Calculated properties

compound & symmetry & functional & net moment [μB/atom] \\
\hline
Si3H3OBr7·H2O & P1 & r²SCAN+D4 & 0.00 \\
LuMg$_{2}$Ir$_{2}$Ga$_{3}$ & P$\bar{6}$m2 & PBE & 0.00 \\
CeMgF$_{6}$ & R$\bar{3}$ & r²SCAN+rVV10 & 0.00 \\
LiBaPdPb$_{2}$ & P4/nmm & r2SCAN & 0.00 \\